gas-phase dissociative ionization e⁻ + ZnMe2 → ZnMe + CH3⁺ + 2 e⁻ | PBE0-D3(BJ)//ωB97X-D3(BJ) (remark: not checked against measurements) | 0 K thermochemical threshold energy: 13.04 eV
4H-SiC, W replacing Si (W_Si), 4H polytype, charge -1, spin 3/2, on the hexagonal site of Si, about C3v symmetry, nucleus: Si with 4 C at 1.85 to 1.90 Å, 3.05 Å from the atom with the most spin, mean of 3 alike | HSE06 | Voronoi spin population of the atom: 0.080 electrons | s-orbital spin population in the atom's PAW sphere: 0.008 electrons | l = 1 component of the spin population in the atom's PAW sphere: 0.011 electrons | integrated d spin density inside the atomic PAW sphere: 0.013 electrons
NH2/H-terminated AlN(10-10) (one NH2 on each surface Al, one H on each surface N), band of the antisymmetric N-H stretch of weakly hydrogen-bonded NH2 bonded to Al (4 modes per cell) at the reacting site after the step N-H* + MoO2Cl2 → N-MoO2Cl* + HCl, 0.9 nm² cell | r²SCAN+rVV10 (remark: the product may have lower forms; rough for a hydrogen-bonded group) | anharmonic vibrational frequency in the Morse approximation: 3369 1/cm
cubic MgO (Fm-3m), C replacing O (C_O), charge -2, atom: Mg with 1 C at 2.05 Å and 5 O at 2.16 to 2.19 Å, 2.1 Å from the defect | r2SCAN | ground-state Bader charge of Mg: 1.63 e | defect-induced change in the Bader charge on magnesium: -0.04 e
clean monoclinic HfO2(-111) surface, surface Hf atom (bonded to 5 O, and to F of the adsorbate; 1.4 Å below the adsorbate-free surface's top heavy atom) beside reacted XeF2 (split into Xe (on Hf) and 2 × F (on Hf)), coverage 0.76 per nm² | r²SCAN on r²SCAN+rVV10 geometries (remark: other products may be lower) | Bader charge on Hf in the ground state: 2.66 e | final-state partial charge on Hf from Bader analysis, including the charge of the core hole: 2.82 e
gas-phase reaction Al(OtBu)3 → Al(OtBu)2 + OtBu | a collision-limit estimate on ωB97M-V//PBE0-D3(BJ) (remark: not checked against measurements) | common logarithm of an upper bound on the high-pressure-limit rate constant in s⁻¹ at 200 °C: -34.1 | common logarithm of an upper bound on the high-pressure-limit rate constant in s⁻¹ at 300 °C: -24.4 | common logarithm of an upper bound on the high-pressure-limit rate constant in s⁻¹ at 400 °C: -17.6
Ba-doped tetragonal (P42/nmc) HfO2 with Ba on 6.25% of cation sites and compensating vacancies on 3.12% of O sites, stress-free, one quasi-random Hf30Ba2O62 cell | r²SCAN+rVV10 (remark: not checked against measurements; the tetragonal cell is distorted, and is tetragonal only on average) | min(apc, bpc, cpc): 5.096 Å | bpc (apc ≤ bpc ≤ cpc): 5.122 Å | largest pseudocubic lattice parameter: 5.187 Å
rupture of the Si–N linkage of Si(OH)3–N(SiH3)2 (a molecular model of silicon nitride) by H3PO4 and H3O⁺ acting together in water, 3 further explicit waters, etchant at 1 mol/L, its parts already together, associative path | LC-ωPBE-D3(BJ)/SMD//B3LYP-D4 (remark: this method missed its lab check; ωB97M-V's Si-N barriers are far below those from measured etch rates) | activation free energy at 25 °C (largest rise from the reactants or any earlier minimum): 52.4 kJ mol⁻¹ | lg(k/s⁻¹) per bond from Eyring theory at 25 °C and c(preassociated etchant) = 1 mol/L: 3.6
isolated TiO2(100) slab of 5 cation planes built from the α-PbO2-like Pbcn phase, indexed on a 4.5 × 5.5 × 4.9 Å cell, bare | one-shot HSE06 on r²SCAN+rVV10 orbitals and geometries (remark: this method missed its lab check; the k-mesh can miss a band edge) | ionisation energy I from bulk Ev (mean of top and bottom faces): 8.86 eV
gaseous IrO4, name: iridium tetroxide | B2GP-PLYP-D3(BJ)//ωB97X-D3(BJ) (remark: not checked against measurements) | adiabatic ionisation energy: 9.37 eV | electron affinity at the fixed neutral geometry: 2.38 eV | AEA: 2.89 eV | VDE of the anion: 2.73 eV
ZrO2:Y (Pca2₁, 12.5% cation-site substitution, 3.12% of O sites vacant for charge balance), (001) film at +2% biaxial strain, one quasi-random Zr28Y4O62 cell, single domain, axis 1 the long one and 3 along the polarization as counted from fluorite | LDA (remark: not checked against measurements; a more distorted form of the stress-free polar phase is lower) | C44: 70 GPa | C55: 65 GPa | C66: 90 GPa
GaMe3 adsorbed on α-quartz SiO2(0001) with 9.7 geminal silanols per nm², coverage 0.70 per nm², intact | r²SCAN+rVV10 | shortest bond length between an Ga atom of the adsorbate and an O atom of the surface: 2.23 Å | largest Ga-C bond length change upon adsorption: 0.039 Å
gas-phase dissociative electron attachment e⁻ + guan → (CH3)2CHNCNCH(CH3)2 + NMe2⁻, parent molecule: the neutral radical of the N,N'-diisopropyl-2-dimethylamidoguanidinato ligand | B2GP-PLYP-D3(BJ)//ωB97X-D3(BJ) (remark: not checked against measurements) | 0 K thermochemical threshold energy: 0.10 eV
α-GaN, Ga-on-N antisite defect (Ga_N), net spin 2 μB at charge +2 and 3 μB at charge +1 | DD-r²SCAN (remark: the carrier changes its orbital on the way; such barriers missed their lab check, and real ones can be far lower) | height of the crossing point above the initial-state minimum in the configuration coordinate diagram, electron capture at q = +2: 0.81 eV | electron capture barrier from Marcus theory (initial charge state +2): 0.97 eV | Marcus activation energy for hole capture by the defect in charge state +1: 0.13 eV
polar orthorhombic (Pca21) HfO2 with In on 12.5% of the cation sites and Ta on 12.5% of the cation sites, stress-free, one quasi-random Hf24In4Ta4O64 cell | LDA (remark: not checked against measurements) | lattice parameter a: 5.185 Å | lattice parameter b: 4.970 Å | unit-cell parameter c: 5.003 Å
the reaction AlCpCl* → Al(Cp)* + Cl* on Al-terminated γ-TiAl(110) | rev-vdW-DF2 (remark: this method missed its lab check) | transition-state energy relative to the adsorbed reactant: 0.27 eV
the gas-phase dissociation PbOF2⁺ → PbOF⁺ + F | ωB97M-V//ωB97X-D3(BJ) (remark: not checked against measurements; a ground state's spin is unsure) | dissociation energy D_0: 1.07 eV
Sc-substituted Pbca HfO2 (6.25% of cation sites) carrying both compensating (1.56%) and uncompensated (3.12%) vacancies on the O sublattice, stress-free, one quasi-random Hf30Sc2O61 cell | r²SCAN+rVV10 (remark: not checked against measurements) | min(apc, bpc, cpc): 4.990 Å | bpc (apc ≤ bpc ≤ cpc): 5.039 Å | largest pseudocubic lattice parameter: 5.208 Å
unsupported 5-cation-layer (111) slab cleaved from ferroelectric o-Hf0.5Zr0.5O2 (Pca21), polar axis c, Hf and Zr in alternate planes, at +3% biaxial strain, with 1 × (OH⁻ added on the positive face and H⁺ added on the negative face) per 48 Å² cell | r²SCAN+rVV10 (remark: not checked against measurements) | average bond length of OH coordinated to 2 cations on the positively polarized surface: 2.22 Å | ⟨q_Bader⟩ for OH coordinated by 2 cations on the positive polar face: -0.69 e
molybdenum (110) surface with adsorbed CH3, 1.12 nm² cell | RPBE//rev-vdW-DF2 (remark: at best metastable in rev-vdW-DF2; a forced packing, past saturation) | adsorption energy per adsorbate averaged over the adlayer, 12.5 per square nanometre, negative if bound: -0.82 eV
propane adsorbed on bare Cu(111), coverage 1.14 per nm², intact | r²SCAN+rVV10 | shortest bond length between an H atom of the adsorbate and an Cu atom of the surface: 2.23 Å | largest C-H bond length change upon adsorption: 0.014 Å
cyclo[CCCHCHCH](ad) → CHCHCHCC(ad) on PtSi(011) (Si-terminated, axes b < a < c) | optB88-vdW//rev-vdW-DF2 (remark: the same calculation in rev-vdW-DF2 missed its lab check) | transition-state energy relative to the adsorbed reactant: 2.47 eV
Al(CH3)2Cl adsorbed on Rh(111) | detailed balance with unit sticking on rev-vdW-DF2 (remark: this method missed its lab check on binding energies; some starts fell apart, so it may be short-lived) | log10(kd/s⁻¹) for desorption at 200 °C: -2.5 | log10(kd/s⁻¹) for desorption at 300 °C: 1.1 | log10(kd/s⁻¹) for desorption at 400 °C: 3.5
Ta adatom on Ir(111) | r²SCAN+rVV10 | nearest-neighbor Ir distance at the saddle point of the minimum-barrier hop: 2.32 Å | hTS of the easiest hop (zero at the clean surface's outermost atom): 1.81 Å | Bader charge at the transition state for the most favourable hop: 1.22 e | adatom local spin magnetic moment, magnitude, by Hirshfeld analysis at the saddle of the minimum-barrier hop: 0.00 μ_B
gas-phase reaction Ti(C5Me5)(OiPr)3 → Ti(C5Me5)(OiPr)2 + OiPr | a collision-limit estimate on ωB97M-V//PBE0-D3(BJ) (remark: not checked against measurements) | common logarithm of an upper bound on the high-pressure-limit rate constant in s⁻¹ at 200 °C: -18.8 | common logarithm of an upper bound on the high-pressure-limit rate constant in s⁻¹ at 300 °C: -11.8 | common logarithm of an upper bound on the high-pressure-limit rate constant in s⁻¹ at 400 °C: -6.9
a-InGaZnO4 obtained at a quenching rate of 3 K ps⁻¹, Ga atom (bonded to 5 O; 3.11 Å from the defect) at an O vacancy (charge +2; the missing O was bonded to 1 Ga and 2 Zn; nearest metals Ga at 2.0 Å, Zn at 2.1 Å, Zn at 2.7 Å, Ga at 3.1 Å and Ga at 3.1 Å) | r2SCAN (remark: not checked against measurements; a learned potential made the glass; the structure isn't a minimum in HSE06; includes a lasting rearrangement of the glass; without the cell's charged background, about 0.2 eV higher per unit of positive charge; with the core hole its sign may differ) | initial-state Ga 1s core-level shift (CLS) from the mean Ga binding energy in the defect-free film: -0.25 eV | Ga 1s binding energy shift in the initial-state approximation, relative to the same atom without the defect: -0.18 eV
substitutional Al at the W site 1.2 Å below the Si-terminated (112) surface of tetragonal WSi2 | rev-vdW-DF2 | Al height above the topmost atoms of the clean surface: -1.12 Å | displacement Δr of Al from its nominal lattice site: 0.09 Å | distance between Al and the closest Si atom: 2.62 Å | Bader charge of the aluminum atom: 1.69 e | maximum host-atom displacement: 0.35 Å
amorphous oxide of In and Zn in the atomic ratio 1:5, Zn atom (bonded to 4 O; 3.19 Å from the defect) at an O vacancy (charge +2; the missing O was bonded to 4 Zn; nearest metals Zn at 2.0 Å, Zn at 2.4 Å, Zn at 2.4 Å, Zn at 2.5 Å and Zn at 3.2 Å) | r2SCAN (remark: not checked against measurements; a learned potential made the glass; includes a lasting rearrangement of the glass; without the cell's charged background, about 0.2 eV higher per unit of positive charge; with the core hole its sign may differ) | initial-state Zn 1s core-level shift (CLS) from the mean Zn binding energy in the defect-free film: 0.10 eV | Zn 1s binding energy shift in the initial-state approximation, relative to the same atom without the defect: 0.21 eV
Cl-terminated Si(100)-(2×1) (one Cl per dimer atom), one impact of a neutral 25 eV Ar atom, incident along the normal, aimed at a point 0.1 Å from the middle of the widest gap between the top atoms, on a line that passes 1.90 Å from Si 1.2 Å below the top and 0.15 Å from Si 2.5 Å below the top, slab at 0 K, depths below the host's highest atom, negative above it | r²SCAN molecular dynamics (remark: one trajectory, not a mean) | kinetic energy carried by the projectile 1.2 fs into the trajectory: 25.03 eV | kinetic energy carried by the projectile 7.1 fs into the trajectory: 24.98 eV | kinetic energy carried by the projectile 13 fs into the trajectory: 24.67 eV | kinetic energy carried by the projectile 19 fs into the trajectory: 23.97 eV | kinetic energy carried by the projectile 25.1 fs into the trajectory: 23.44 eV | kinetic energy carried by the projectile 31.2 fs into the trajectory: 23.67 eV
the gas-phase dissociative electron attachment e⁻ + ReH3 → ReH2 + H⁻ | r²SCAN-D4//ωB97X-D3(BJ) (remark: not checked against measurements; a ground state's spin is unsure) | 0 K thermochemical threshold energy: 2.04 eV
α-Al2O3 (R-3c), Ge replacing Al (Ge_Al), charge 0, spin 1/2, about C3 symmetry, nucleus: Al with 6 O at 1.84 to 1.99 Å, 3.46 Å from the atom with the most spin, mean of 3 alike | HSE06 (remark: this charge is never the stable one; the isotropic part lacks core polarization) | isotropic hyperfine parameter a for ²⁷Al: 3.20 MHz | ²⁷Al anisotropic hyperfine constant b (A∥ = a + 2b): 0.73 MHz
the gas-phase reaction Rh(iPr-amd)3 → Rh(iPr-amd)2 + iPr-amd, iPr-amd: N,N'-diisopropylacetamidinato | PBE0-D3(BJ) | shortest Rh-N bond length to the leaving ligand in the reactant: 2.066 Å | longest Rh–N distance to the leaving group in the reactant: 2.078 Å | overall Wiberg-Mayer bond order between the leaving ligand and the rest of the complex: 0.89 | Bader charge of the leaving ligand in the reactant: -0.40 e | De to unrelaxed fragments: 426 kJ mol⁻¹